Relaxed structures from a DFT study of interstitial O near the interface of SiO2 on Si(110)

They can include metastable forms and reference structures, such as a clean host or a free molecule. Learned potentials proposed many of the starting structures, and made any amorphous part.

A periodic cell (H6O74Si152, charge +1, net moment 1 μB), relaxed in HSE06:
232
Lattice="10.8886 0 0 0 11.5491 0 -0.1241 0.8352 31.0585" pbc="T T T"
Si 1.522 4.076 0.536
Si 1.518 0.306 0.625
Si 7.939 2.154 0.635
Si 2.868 6.027 0.69
Si 7.97 6.075 0.653
Si 1.448 7.89 0.681
Si 2.738 9.856 0.718
Si 6.63 0.212 0.845
Si 2.921 2.192 0.778
Si 8.068 9.924 0.815
Si 6.686 4.128 0.863
Si 6.695 8.027 0.877
Si 9.513 2.194 2.439
Si 0.038 4.105 2.438
Si 0.025 0.289 2.495
Si 9.532 6.035 2.457
Si 0.007 7.95 2.557
Si 9.552 9.904 2.621
Si 4.077 6.034 2.707
Si 4.004 9.879 2.702
Si 5.356 0.242 2.776
Si 4.067 2.204 2.796
Si 5.415 4.112 2.793
Si 5.39 7.982 2.791
Si 8.199 2.187 4.449
Si 1.305 0.28 4.498
Si 1.297 4.124 4.471
Si 8.205 6.035 4.456
Si 1.309 7.963 4.532
Si 6.832 0.268 4.579
Si 2.649 2.198 4.616
Si 6.85 4.121 4.603
Si 2.666 6.034 4.562
Si 6.841 7.966 4.606
Si 2.65 9.889 4.584
Si 8.196 9.89 4.555
Si -0.021 0.266 6.44
Si 9.51 2.198 6.416
Si -0.024 4.118 6.421
Si 9.51 6.051 6.423
Si 5.442 0.27 6.477
Si 4.072 2.204 6.482
Si 5.449 4.117 6.487
Si 4.07 6.043 6.46
Si -0.017 7.961 6.469
Si 5.441 7.962 6.494
Si 4.072 9.899 6.465
Si 9.517 9.897 6.488
Si 1.349 4.127 8.347
Si 1.357 0.277 8.352
Si 6.786 0.277 8.4
Si 2.719 2.196 8.388
Si 8.153 2.193 8.352
Si 6.791 4.129 8.406
Si 2.721 6.04 8.382
Si 8.152 6.046 8.351
Si 1.361 7.977 8.382
Si 6.783 7.974 8.421
Si 2.726 9.893 8.392
Si 8.149 9.89 8.4
Si 4.07 2.208 10.304
Si 9.516 2.203 10.276
Si -0.008 4.123 10.272
Si 5.437 4.124 10.322
Si 4.067 6.054 10.313
Si 9.528 6.063 10.263
Si 0.006 7.975 10.307
Si 5.436 7.969 10.348
Si 4.071 9.9 10.325
Si 9.521 9.899 10.31
Si -0.006 11.818 10.267
Si 5.432 11.82 10.32
Si 2.701 2.205 12.203
Si 8.16 2.197 12.207
Si 1.334 4.137 12.209
Si 6.823 4.152 12.219
Si 2.705 6.051 12.226
Si 8.181 6.063 12.182
Si 2.715 9.893 12.248
Si 8.171 9.895 12.237
Si 1.352 11.822 12.184
Si 6.807 11.819 12.224
Si 1.341 7.983 12.256
Si 6.804 7.981 12.27
Si 4.157 2.233 14.039
Si 9.521 2.193 14.123
Si -0.031 4.123 14.13
Si 5.467 4.156 14.129
Si 4.071 6.073 14.14
Si 9.497 6.069 14.123
Si 0 11.818 14.095
Si 5.444 11.823 14.135
Si -0.027 7.982 14.183
Si 5.439 7.976 14.202
Si 4.082 9.893 14.174
Si 9.501 9.903 14.18
Si 1.537 11.876 15.873
Si 2.884 2.232 15.955
Si 1.424 4.082 15.975
Si 2.657 6.066 16.015
Si 8.079 6.065 15.998
Si 8.201 2.189 16.063
Si 6.793 4.106 16.069
Si 1.276 7.987 16.15
Si 2.721 9.863 16.102
Si 8.075 9.9 16.069
Si 6.771 11.849 16.069
Si 6.683 7.996 16.216
O 0.715 0.58 17.251
Si 9.514 5.945 17.821
Si 0.131 4.124 17.903
Si 3.958 6.018 17.947
Si 4.125 2.216 17.971
Si 5.409 4.179 17.998
Si 10.698 7.967 18.043
Si 9.321 9.9 18.043
Si 5.419 11.808 18.005
Si 9.476 2.346 18.075
Si 5.214 7.971 18.19
Si 3.909 10.019 18.159
Si 10.558 11.83 18.445
H 3.143 2.213 19.094
O 8.347 2.894 19.123
O 8.547 5.615 19.12
O 0.989 4.261 19.312
O 3.025 5.929 19.294
O 6.375 11.7 19.337
O 6.248 4.351 19.411
O 8.336 9.926 19.371
O 2.929 10.39 19.442
O 5.992 7.683 19.625
Si 7.829 4.298 19.729
O 0.533 11.53 19.785
Si 1.882 5.272 20.218
Si 0.299 7.875 20.345
Si 7.325 10.797 20.28
Si 1.687 10.62 20.477
O 0.979 6.473 20.803
O 1.148 9.152 20.868
H 9.848 7.942 20.956
Si 6.024 8.174 21.161
O 6.51 9.717 21.154
O 8.208 4.244 21.267
O 8.051 11.831 21.285
O 2.524 4.467 21.443
O 4.55 8.185 21.836
O 2.029 11.392 21.837
O 6.942 7.213 22.109
O 3.111 2.073 22.4
O 4.962 3.956 22.368
Si 3.37 3.662 22.532
Si 8.704 4.62 22.735
Si 7.705 0.811 22.779
O 6.639 2.015 22.779
O 9.161 6.178 22.834
Si 2.101 0.964 22.998
O 9.941 3.699 23.179
Si 8.063 7.28 23.299
O 0.719 1.696 23.422
Si 6.092 3.397 23.397
Si 4.402 8.337 23.442
O 9.06 1.24 23.512
O 8.378 8.871 23.453
O 7.367 4.367 23.631
O 7.005 11.174 23.588
O 3.173 9.283 23.83
Si 10.205 2.285 23.932
O 4.097 6.863 24.048
O 5.788 8.933 24.047
O 2.947 4.046 24.055
Si 7.196 9.719 24.21
O 2.674 11.79 24.331
H 0.352 9.231 24.663
O 0.769 10.091 24.69
O 5.343 3.245 24.834
Si 2.368 10.276 24.822
O 7.808 6.86 24.864
Si 3.9 3.783 25.347
O 10.091 2.547 25.535
Si 3.595 6.677 25.576
O 1.992 6.922 25.675
O 7.569 9.926 25.765
O 10.28 7.156 25.94
O 9.062 4.888 26.133
O 4.007 5.209 26.113
Si 8.799 6.481 26.09
O 3.256 2.669 26.306
O 2.859 10.018 26.347
H 6.64 12.253 26.304
O 4.345 7.824 26.418
Si 9.458 3.439 26.726
Si 0.792 7.023 26.745
Si 6.756 10.883 26.802
O 5.308 10.248 27.019
Si 4.064 9.258 27.108
O 8.133 2.802 27.418
O 8.13 7.033 27.45
O 1.387 1.282 27.601
Si 2.654 2.268 27.733
O 0.855 5.76 27.72
O 1.008 8.294 27.703
O 10.487 3.566 27.974
O 7.493 10.873 28.24
O 9.88 12.013 28.376
O 2.175 3.616 28.498
O 9.69 9.415 28.535
O 3.752 1.488 28.633
Si 0.79 4.438 28.611
O 7.385 4.947 28.742
O 3.85 8.877 28.671
Si 7.463 3.351 28.785
Si 7.418 6.543 28.802
Si 0.554 12.103 28.771
O 5.945 2.833 28.88
O 5.91 7.126 28.894
Si 0.363 9.167 28.875
Si 8.938 10.799 28.898
O 1.119 10.596 28.959
Si 4.812 2.055 29.705
Si 4.76 7.971 29.657
O 8.312 2.911 30.109
O 8.294 6.977 30.11
O 0.689 1.313 30.199
O 0.556 4.817 30.17
O 0.487 8.491 30.337
O 3.771 6.968 30.459
O 8.839 10.882 30.506
O 5.522 0.891 30.573
H 3.562 10.698 30.641
O 4.013 3.031 30.719
O 5.51 8.968 30.681
H 5.595 5.019 30.798

A periodic cell (H6O73Si152), relaxed in r2SCAN:
231
Lattice="10.8886 0 0 0 11.5491 0 -0.1241 0.8352 31.0585" pbc="T T T"
Si 1.519 4.098 0.541
Si 1.499 0.32 0.612
Si 7.928 2.167 0.624
Si 7.955 6.09 0.647
Si 2.865 6.048 0.678
Si 1.441 7.902 0.67
Si 2.727 9.874 0.7
Si 6.634 0.215 0.832
Si 2.905 2.204 0.773
Si 8.069 9.926 0.809
Si 6.673 4.139 0.853
Si 6.678 8.042 0.858
Si 9.51 2.203 2.432
Si 0.035 4.119 2.441
Si 9.525 6.045 2.449
Si 0.019 0.3 2.493
Si 0.003 7.961 2.55
Si 9.548 9.909 2.62
Si 4.076 6.04 2.697
Si 4.001 9.887 2.687
Si 5.359 0.25 2.766
Si 4.061 2.205 2.789
Si 5.407 4.119 2.788
Si 5.385 7.994 2.78
Si 1.305 0.281 4.504
Si 8.2 2.195 4.454
Si 1.3 4.126 4.478
Si 8.202 6.042 4.458
Si 1.313 7.964 4.528
Si 6.834 0.27 4.577
Si 2.649 2.204 4.617
Si 6.85 4.12 4.597
Si 2.667 6.043 4.56
Si 6.841 7.969 4.598
Si 2.65 9.898 4.576
Si 8.195 9.898 4.56
Si 9.517 2.193 6.426
Si -0.02 4.123 6.432
Si 9.516 6.048 6.426
Si -0.017 0.271 6.453
Si 5.448 0.274 6.481
Si 4.08 2.2 6.485
Si 5.454 4.12 6.491
Si 4.078 6.039 6.461
Si -0.013 7.966 6.472
Si 5.446 7.966 6.493
Si 4.079 9.896 6.461
Si 9.524 9.893 6.494
Si 1.371 0.268 8.368
Si 6.8 0.269 8.407
Si 2.728 2.196 8.396
Si 8.162 2.194 8.37
Si 1.363 4.117 8.358
Si 6.803 4.12 8.412
Si 2.732 6.039 8.39
Si 8.16 6.047 8.36
Si 1.377 7.967 8.383
Si 6.795 7.966 8.423
Si 2.735 9.893 8.394
Si 8.158 9.89 8.411
Si 4.085 2.195 10.313
Si 9.536 2.189 10.297
Si 0.007 4.118 10.289
Si 5.45 4.119 10.335
Si 4.085 6.04 10.323
Si 9.547 6.049 10.269
Si 0.024 7.967 10.314
Si 4.088 9.887 10.327
Si 9.543 9.885 10.321
Si 0.011 11.814 10.294
Si 5.445 11.816 10.33
Si 5.449 7.964 10.355
Si 2.718 2.195 12.218
Si 8.183 2.185 12.236
Si 1.354 4.12 12.231
Si 6.848 4.132 12.23
Si 2.731 6.038 12.248
Si 8.202 6.05 12.194
Si 1.37 11.807 12.221
Si 6.832 11.801 12.233
Si 1.366 7.963 12.264
Si 6.829 7.963 12.274
Si 2.732 9.885 12.253
Si 8.194 9.885 12.252
Si 4.186 2.21 14.047
Si 9.517 6.047 14.139
Si 5.475 11.81 14.148
Si 9.54 2.17 14.169
Si -0.011 4.105 14.161
Si 5.505 4.127 14.151
Si 4.112 6.048 14.162
Si -0.008 7.965 14.193
Si 5.473 7.966 14.213
Si 4.115 9.875 14.167
Si 9.525 9.887 14.199
Si 0.021 11.806 14.151
Si 1.567 11.856 15.931
Si 2.912 2.212 15.961
Si 1.454 4.056 16.007
Si 2.69 6.04 16.036
Si 8.089 6.042 16.013
Si 8.261 2.142 16.149
Si 6.834 4.062 16.101
Si 1.308 7.959 16.15
Si 2.749 9.839 16.087
Si 8.126 9.903 16.11
Si 6.791 11.828 16.1
Si 6.721 7.995 16.231
O 0.868 0.565 17.383
Si 9.528 5.886 17.819
Si 0.17 4.088 17.945
Si 4.133 2.202 17.989
Si 5.434 4.152 18.013
Si 3.998 6.008 17.963
Si 10.705 7.916 18.02
Si 5.425 11.791 18.03
Si 9.398 9.9 18.081
Si 9.578 2.249 18.191
Si 5.235 7.972 18.186
Si 3.89 10.014 18.155
Si 10.776 11.727 18.639
H 3.143 2.212 19.109
O 8.581 5.559 19.141
O 8.443 2.825 19.23
O 3.083 5.943 19.329
O 0.991 4.336 19.368
O 6.289 4.27 19.429
O 8.4 9.931 19.409
O 2.807 10.405 19.368
O 6.398 11.684 19.359
O 6.05 7.668 19.609
Si 7.868 4.242 19.76
Si 1.454 10.737 20.248
Si 1.909 5.344 20.252
Si 0.249 7.897 20.315
Si 7.356 10.786 20.296
O 1.061 6.586 20.846
O 0.916 9.303 20.801
H 9.787 7.841 20.906
Si 6.046 8.154 21.144
O 6.533 9.7 21.167
O 8.185 4.253 21.315
O 8.074 11.822 21.315
O 2.519 4.532 21.493
O 1.72 11.621 21.578
O 4.558 8.142 21.793
O 6.945 7.194 22.114
O 3.09 2.094 22.35
O 4.96 3.973 22.387
Si 3.365 3.678 22.54
Si 7.702 0.823 22.796
O 6.649 2.039 22.774
Si 8.694 4.642 22.773
Si 2.019 0.999 22.873
O 9.173 6.195 22.865
O 9.931 3.725 23.219
Si 8.062 7.296 23.303
Si 6.092 3.411 23.413
Si 4.384 8.293 23.397
O 8.35 8.896 23.442
O 9.052 1.251 23.546
O 0.713 1.755 23.453
O 6.973 11.197 23.602
O 7.36 4.388 23.678
O 3.101 9.187 23.745
Si 10.19 2.309 23.965
O 4.121 6.819 24.031
O 5.739 8.951 24.021
O 2.939 4.025 24.073
O 2.633 11.697 24.109
Si 7.155 9.727 24.2
O 0.713 10.06 24.619
H 0.265 9.22 24.741
Si 2.318 10.225 24.711
O 5.34 3.231 24.848
O 7.792 6.89 24.871
Si 3.896 3.77 25.364
O 10.086 2.557 25.568
Si 3.601 6.667 25.561
O 1.994 6.913 25.65
O 7.533 9.908 25.761
O 10.278 7.191 25.919
O 9.07 4.915 26.134
O 4.004 5.203 26.126
Si 8.797 6.509 26.089
O 2.835 10.022 26.243
H 6.687 0.713 26.323
O 3.252 2.651 26.317
O 4.339 7.842 26.381
Si 9.439 3.461 26.743
Si 0.795 7.031 26.724
Si 6.741 10.882 26.802
O 5.26 10.302 26.967
Si 4.031 9.285 27.054
O 8.098 2.823 27.4
O 8.134 7.062 27.448
O 1.343 1.304 27.583
Si 2.626 2.268 27.742
O 0.831 5.763 27.696
O 1.031 8.307 27.675
O 10.452 3.579 28.006
O 7.46 10.822 28.25
O 9.839 12.011 28.354
O 2.156 3.628 28.496
O 9.691 9.406 28.493
O 3.708 1.472 28.65
Si 0.77 4.455 28.619
O 3.826 8.914 28.623
O 7.339 4.968 28.707
O 5.902 2.839 28.845
Si 7.42 3.37 28.768
Si 7.396 6.567 28.79
Si 0.516 12.117 28.757
O 5.891 7.169 28.857
Si 0.366 9.173 28.851
O 1.104 10.614 28.924
Si 8.921 10.777 28.888
Si 4.736 8.013 29.626
Si 4.789 2.054 29.701
O 8.281 2.926 30.082
O 8.279 6.988 30.095
O 0.65 1.329 30.183
O 0.541 4.852 30.17
O 0.486 8.496 30.311
O 3.747 7.002 30.42
O 8.855 10.854 30.496
O 5.523 0.894 30.554
H 3.538 10.712 30.612
O 4.002 3.043 30.71
O 5.493 9.005 30.652
H 5.585 5.039 30.784

A periodic cell (H12O147Si304), relaxed in HSE06:
463
Lattice="10.8886 11.5491 0 -10.8886 11.5491 0 -0.1241 0.8352 31.0585" pbc="T T T"
Si 1.521 4.083 0.546
Si 1.527 15.639 0.546
Si -9.377 11.858 0.634
Si 1.515 11.861 0.644
Si -2.955 13.713 0.648
Si 7.935 13.709 0.65
Si 2.862 6.039 0.69
Si -2.921 6.082 0.664
Si 1.442 7.897 0.694
Si -8.155 9.863 0.728
Si 2.732 9.863 0.735
Si -2.928 17.632 0.651
Si 2.871 17.588 0.7
Si 1.448 19.443 0.688
Si -2.823 9.932 0.826
Si 8.06 9.927 0.817
Si -7.975 13.745 0.787
Si 2.915 13.748 0.791
Si -4.194 8.033 0.883
Si 6.685 8.032 0.873
Si -4.259 11.767 0.856
Si 6.628 11.765 0.851
Si -4.21 15.684 0.867
Si 6.683 15.682 0.873
Si 0.033 4.114 2.447
Si -1.377 13.749 2.448
Si 0.033 15.666 2.442
Si 0.016 0.294 2.502
Si -1.378 2.198 2.452
Si -1.36 6.038 2.467
Si 0.018 11.846 2.51
Si -1.364 17.59 2.456
Si 0 7.957 2.568
Si -1.339 9.908 2.63
Si -0.001 19.506 2.558
Si -1.343 21.455 2.623
Si 4.071 6.036 2.707
Si -6.886 9.881 2.71
Si 4.001 9.88 2.716
Si 4.078 17.586 2.715
Si -5.502 7.991 2.794
Si 5.383 7.988 2.79
Si -5.539 11.798 2.783
Si 5.351 11.797 2.782
Si -6.826 13.755 2.801
Si 4.065 13.756 2.807
Si -5.483 15.669 2.796
Si 5.41 15.668 2.803
Si 1.292 4.125 4.481
Si -2.692 6.041 4.468
Si 1.305 7.963 4.542
Si -9.589 11.828 4.505
Si 1.302 11.83 4.516
Si -2.696 13.745 4.455
Si 8.191 13.744 4.463
Si 1.294 15.676 4.477
Si -2.693 17.592 4.46
Si 1.304 19.512 4.535
Si 2.658 6.042 4.565
Si -4.05 7.969 4.609
Si 6.835 7.967 4.606
Si -8.248 9.895 4.587
Si -2.699 9.898 4.562
Si 2.641 9.896 4.596
Si 8.187 9.897 4.559
Si -4.058 11.819 4.583
Si 6.827 11.818 4.586
Si -8.25 13.754 4.619
Si 2.641 13.755 4.626
Si -4.043 15.671 4.603
Si 6.846 15.67 4.613
Si 2.659 17.592 4.566
Si -0.03 0.273 6.445
Si -1.383 2.195 6.427
Si -0.034 4.124 6.429
Si -1.383 6.049 6.432
Si -1.38 13.745 6.418
Si -0.032 15.675 6.424
Si -1.383 17.6 6.425
Si 4.066 6.042 6.461
Si -5.455 7.969 6.494
Si -0.027 7.967 6.477
Si 5.431 7.969 6.495
Si -6.821 9.898 6.465
Si -1.373 9.896 6.492
Si 4.065 9.898 6.477
Si -5.455 11.826 6.476
Si -0.027 11.823 6.458
Si 5.432 11.825 6.484
Si -6.82 13.752 6.482
Si 4.066 13.752 6.495
Si -5.448 15.673 6.486
Si 5.439 15.672 6.496
Si 4.067 17.592 6.461
Si -0.027 19.518 6.471
Si -1.376 21.444 6.491
Si -2.745 13.748 8.346
Si 1.348 15.674 8.347
Si 1.346 4.123 8.351
Si -2.75 6.048 8.358
Si 2.712 6.045 8.383
Si -4.108 7.971 8.418
Si 1.356 7.97 8.386
Si 6.777 7.973 8.421
Si -8.171 9.899 8.39
Si -2.749 9.896 8.397
Si 2.715 9.896 8.405
Si 8.137 9.896 8.401
Si -9.534 11.823 8.353
Si -4.105 11.823 8.396
Si 1.355 11.823 8.374
Si 6.78 11.823 8.406
Si 8.14 13.747 8.359
Si -8.178 13.75 8.387
Si 2.709 13.75 8.405
Si -4.1 15.676 8.4
Si 6.783 15.672 8.414
Si -2.748 17.603 8.351
Si 2.713 17.596 8.382
Si 1.359 19.524 8.379
Si -1.38 2.198 10.28
Si -0.02 4.124 10.273
Si -1.374 6.05 10.27
Si 4.066 6.051 10.31
Si -5.459 7.971 10.342
Si -0.007 7.971 10.309
Si 5.424 7.976 10.348
Si -6.817 9.895 10.318
Si -1.366 9.893 10.299
Si 4.063 9.897 10.339
Si -10.906 11.822 10.265
Si -5.464 11.823 10.312
Si -0.013 11.82 10.292
Si 5.42 11.822 10.325
Si -1.371 13.747 10.26
Si 4.06 13.748 10.327
Si -6.819 13.753 10.298
Si -5.46 15.679 10.312
Si -0.018 15.679 10.265
Si 5.423 15.671 10.332
Si -1.366 17.613 10.259
Si 4.067 17.598 10.308
Si -0.003 19.53 10.302
Si -1.374 21.446 10.308
Si 1.332 4.133 12.204
Si -2.73 6.046 12.192
Si 2.7 6.052 12.222
Si -8.178 9.897 12.238
Si -2.716 9.892 12.22
Si 8.159 9.9 12.236
Si -9.538 11.818 12.174
Si -4.079 11.81 12.209
Si 1.335 11.813 12.228
Si 6.792 11.814 12.232
Si -2.735 13.748 12.177
Si 2.683 13.746 12.229
Si 8.148 13.743 12.212
Si -8.196 13.757 12.194
Si -4.063 15.697 12.198
Si 1.335 15.681 12.194
Si 6.792 15.674 12.241
Si -2.72 17.622 12.179
Si 2.702 17.602 12.219
Si 1.344 19.528 12.244
Si -4.08 7.974 12.257
Si 1.339 7.975 12.25
Si 6.789 7.985 12.273
Si 2.702 9.897 12.266
Si -6.734 13.777 14.023
Si -1.363 2.19 14.118
Si -0.029 4.123 14.129
Si -1.392 6.06 14.118
Si 4.075 6.065 14.131
Si -5.447 11.824 14.116
Si 5.424 11.82 14.146
Si -1.365 13.739 14.08
Si 4.077 13.732 14.117
Si -5.425 15.703 14.101
Si -0.029 15.673 14.109
Si -1.382 17.614 14.106
Si 4.084 17.622 14.122
Si 0 23.366 14.087
Si -5.444 7.981 14.184
Si -0.021 7.973 14.182
Si 5.414 7.989 14.208
Si -6.805 9.889 14.16
Si -1.388 9.888 14.163
Si 4.043 9.903 14.215
Si -0.022 11.814 14.152
Si 5.413 15.665 14.154
Si -0.024 19.533 14.171
Si -1.384 21.448 14.168
Si -9.351 11.869 15.861
Si -8.005 13.773 15.939
Si 1.461 15.656 15.929
Si 1.432 4.076 15.976
Si 2.693 6.044 16.028
Si -2.826 6.056 15.983
Si -2.818 9.899 16.041
Si -4.111 11.847 16.042
Si -2.684 13.743 16.005
Si -4.085 15.651 16.027
Si -2.796 17.61 15.98
Si 2.685 17.637 15.998
Si 1.301 7.963 16.143
Si -8.163 9.862 16.095
Si 8.081 9.901 16.059
Si 6.783 11.849 16.06
Si 1.33 11.851 16.087
Si 2.776 13.719 16.053
Si 8.21 13.741 16.06
Si 6.783 15.642 16.063
Si 1.28 19.535 16.138
Si -4.206 7.993 16.201
Si 6.705 7.983 16.19
Si 2.664 9.897 16.157
O -10.163 12.126 17.248
Si -1.394 5.939 17.799
Si 0.178 15.724 17.829
Si -1.363 17.487 17.8
Si 0.133 4.142 17.899
Si -1.473 9.962 17.939
Si -6.754 13.742 17.945
Si -1.258 13.873 17.897
Si 3.974 17.566 17.937
Si 4.025 5.97 17.953
Si -0.209 7.959 17.987
Si -5.448 11.795 17.986
Si -0.049 11.82 18.013
Si 5.438 11.802 17.992
Si 4.121 13.748 18.001
Si -5.419 15.662 17.976
Si 5.409 15.714 17.992
Si -0.194 19.518 18.032
Si -1.565 21.451 18.034
Si -1.4 2.351 18.073
Si -6.965 10.013 18.148
Si 3.972 9.98 18.145
Si 5.261 7.937 18.154
Si -5.66 7.967 18.176
Si 10.564 11.83 18.436
O -2.342 5.609 19.116
H -7.717 13.762 19.084
O -2.286 14.309 19.112
O 8.363 14.436 19.135
O -2.283 17.057 19.106
H 3.208 13.741 19.18
O 0.977 4.325 19.316
O 3.105 5.88 19.31
O -2.35 10.112 19.332
O -4.478 11.691 19.311
O 6.383 11.698 19.337
O 1.007 15.822 19.266
O 3.04 17.494 19.288
O 8.345 9.922 19.371
O -7.94 10.398 19.438
O 0.849 11.617 19.377
O -4.504 15.681 19.354
O 6.249 15.884 19.409
O 3.111 10.294 19.529
O -4.857 7.686 19.605
O 6.029 7.662 19.604
Si -3.058 4.292 19.723
Si -2.923 15.685 19.685
O -10.348 11.523 19.779
Si 1.901 5.314 20.212
Si -3.458 10.853 20.236
Si 1.886 16.826 20.188
Si 0.282 7.918 20.273
Si 1.748 10.669 20.337
Si 7.326 10.786 20.274
Si 0.306 19.426 20.326
Si -9.189 10.618 20.464
O 1.04 9.276 20.727
O 1.058 6.574 20.763
O 0.979 18.019 20.786
H -1.038 7.921 20.928
O 1.169 20.694 20.855
H -1.025 19.503 20.953
Si -4.785 8.199 21.131
Si 6.028 8.155 21.136
O -4.208 9.706 21.09
O 6.507 9.701 21.143
O -2.599 15.67 21.242
O -2.692 4.25 21.267
O 8.049 11.814 21.293
O -2.816 11.904 21.28
O 2.519 16.015 21.418
O 2.476 4.506 21.474
O 1.921 11.465 21.721
O 4.55 8.149 21.806
O -6.255 8.265 21.819
O -8.858 11.388 21.832
O -3.905 7.222 22.1
O -3.958 18.743 22.096
O -7.819 13.642 22.38
O 3.093 13.622 22.376
O -5.96 15.512 22.357
O 4.955 15.495 22.353
Si -7.553 15.228 22.532
Si 3.36 15.208 22.507
Si -2.193 4.61 22.735
Si -2.175 16.149 22.702
O -1.71 6.159 22.848
Si 7.69 12.344 22.781
Si -3.192 12.384 22.777
O -4.291 13.557 22.788
O 6.631 13.554 22.776
O -1.736 17.714 22.776
Si 2.061 12.515 22.937
Si -8.803 12.516 22.986
O -0.967 3.674 23.177
O -0.937 15.276 23.234
Si -2.796 7.278 23.302
Si -2.826 18.809 23.272
O 0.694 1.671 23.422
Si 4.393 8.308 23.409
Si -6.43 8.367 23.425
O 0.698 13.247 23.419
Si 6.082 14.938 23.385
Si -4.819 14.958 23.375
O -2.524 20.404 23.43
O -2.46 8.866 23.465
O -1.861 12.832 23.544
O 9.037 12.767 23.535
O -3.534 4.361 23.628
O -3.863 11.162 23.556
O 6.981 11.157 23.582
O -3.538 15.928 23.567
O -7.648 9.327 23.815
O 3.153 9.251 23.776
Si -0.703 2.266 23.939
O 4.086 6.843 24.035
O 5.77 8.913 24.024
Si -0.688 13.848 23.957
O 2.935 15.595 24.03
O 4.107 18.441 24.01
O 2.931 4.042 24.067
O -5.044 8.923 24.063
Si -3.642 9.724 24.207
Si 7.18 9.695 24.189
O 2.651 11.751 24.24
O -8.209 11.813 24.323
H 0.417 20.751 24.619
H 0.333 9.202 24.676
O 0.756 10.06 24.656
O 0.81 21.622 24.659
Si 2.354 10.248 24.769
Si -8.485 10.291 24.808
O -5.546 14.824 24.826
O 5.325 14.787 24.819
O -3.062 18.388 24.839
O -3.07 6.859 24.864
Si 3.884 15.335 25.325
Si -6.993 15.337 25.352
O -0.807 2.541 25.541
Si 3.596 18.243 25.537
Si 3.594 6.681 25.57
O -0.781 14.089 25.565
O 1.992 18.494 25.641
O 1.993 6.935 25.679
O 7.558 9.895 25.745
O -3.267 9.962 25.758
O -0.606 7.155 25.944
O -0.607 18.698 25.935
O -1.826 4.886 26.136
O 3.997 5.215 26.118
Si -2.087 6.48 26.097
O -1.827 16.43 26.136
O 3.998 16.771 26.07
Si -2.087 18.022 26.084
O -8.003 10.034 26.336
O 2.863 10.013 26.293
H 6.685 12.243 26.281
H -4.25 12.264 26.292
O -7.62 14.217 26.312
O 3.237 14.231 26.292
O -6.541 7.826 26.394
O 4.356 7.833 26.39
Si -1.433 3.438 26.735
Si -1.425 14.989 26.746
Si 0.802 18.577 26.729
Si 0.794 7.028 26.753
Si -4.11 10.897 26.793
Si 6.767 10.872 26.782
O -5.548 10.231 26.989
O 5.3 10.273 26.986
Si -6.804 9.259 27.094
Si 4.066 9.269 27.078
O -2.751 14.35 27.432
O 8.133 14.351 27.429
O -2.769 18.58 27.434
O -2.757 7.037 27.452
O -9.503 12.836 27.602
O 1.39 12.841 27.607
O 0.861 5.762 27.721
O 1.005 8.301 27.708
Si -8.232 13.817 27.738
Si 2.658 13.827 27.731
O 0.884 17.307 27.692
O 1.016 19.846 27.69
O -0.397 3.569 27.974
O -0.398 15.134 27.991
O 7.5 10.848 28.219
O -3.388 10.897 28.235
O -1.003 12.027 28.386
O 9.88 12.006 28.374
O 2.179 3.62 28.494
O -1.197 9.431 28.533
O 2.185 15.175 28.497
O -1.189 20.958 28.53
Si 0.794 4.441 28.618
O 3.855 8.89 28.64
O -7.135 13.034 28.636
O 3.766 13.049 28.617
Si 0.805 16.004 28.614
O -3.493 4.952 28.738
O -7.019 8.883 28.654
O -3.517 16.5 28.726
Si -3.468 6.548 28.81
Si -10.334 12.103 28.772
Si 0.561 12.113 28.782
Si -3.432 14.905 28.794
Si 7.465 14.906 28.798
Si -3.482 18.097 28.794
O -4.979 7.126 28.891
Si 0.362 9.178 28.882
Si -1.948 10.815 28.907
Si 8.939 10.789 28.896
O -4.95 14.385 28.88
O 5.943 14.4 28.888
O -4.99 18.683 28.877
Si 0.374 20.715 28.871
O 1.126 22.146 28.944
O 1.124 10.604 28.951
Si 4.752 7.985 29.645
Si -6.123 7.979 29.658
Si -6.08 13.606 29.714
Si 4.81 13.613 29.71
O -2.595 6.983 30.115
O -2.584 14.474 30.116
O 8.312 14.466 30.119
O -2.607 18.529 30.1
O 0.558 4.819 30.172
O -10.201 12.859 30.198
O 0.698 12.868 30.207
O 0.575 16.397 30.165
O 0.482 8.506 30.342
O 0.502 20.041 30.33
O 3.753 6.991 30.443
O -2.054 10.89 30.51
O 8.826 10.875 30.498
O 3.767 18.535 30.457
H -7.337 10.702 30.646
O -5.363 12.445 30.577
O 5.525 12.448 30.57
O -5.367 8.978 30.672
O 5.508 8.979 30.665
H 3.55 10.703 30.653
O -6.887 14.582 30.718
O 3.999 14.579 30.718
H -5.294 16.572 30.796
H 5.597 16.574 30.803
